Computed values

According to RPBE, Cl grain-boundary diffusion in fcc Cu along the Σ5 (210)[001] symmetric tilt boundary (remark: the same calculation in r2SCAN missed its lab check) has a Cl_Cu–V_Cu pair migration barrier along [001] of 0.87 eV, a Cl_Cu–V_Cu pair migration barrier along [1-20] of 1.16 eV and a Cl interstitial(cy) migration barrier along [001] of 0.70 eV.